First-principles data

| Formula | Symmetry | Case | Functional | Remark | Result | measured |
|---|---|---|---|---|---|---|
| TiGeO<sub>4</sub> | Cmmm | (010) slab, film thickness 16.3 Å | GGA-PBE | - | electron affinity 6.56 eV | - |
| PdSe2 | Pa-3 | neutral Pd vacancy, 24-atom cell, Pd-rich | GGA-PBE | - | defect formation energy 0.73 eV | - |
| Bi<sub>2</sub>InSbTe<sub>6</sub> | - | neutral tellurium monovacancy (V<sub>Te</sub>) (next to 3 Bi, 1 In and 2 Sb) in a sheet, 20-atom simulation cell | GGA-PBEsol | - | calculated gap between filled and empty levels 0.000 eV | - |
| TiIrSi<sub>2</sub> | Pmn2<sub>1</sub> | (100) slab, film thickness 5.9 Å | GGA-PBE | - | density of states within about 0.2 eV of the Fermi level 0.624 states/eV per atom | - |
| Co2NiRuSi8 | Pmm2 | - | MACE-MPA-0 (machine-learned potential) | - | energy of formation -0.42 eV/atom | - |
| Ni3Sn2Sb2 | C2/m | (001) surface, 5.1 Å film | r²SCAN | doubtful: it includes the strain energy of another functional's geometry | surface energy 0.66 J/m2 | - |
| antimony selenide | Pnma | sheet, 1 layer thick | PBEsol+D3 | - | electron affinity 4.39 eV | Sb2Se3 (Pnma): electron affinity 4.15 eV |
| ordered Rb<sub>0.5</sub>Na<sub>0.5</sub>LiO | Pmn2<sub>1</sub> | (100) slab, film thickness 5.2 Å | SCAN | - | electron affinity 1.05 eV | - |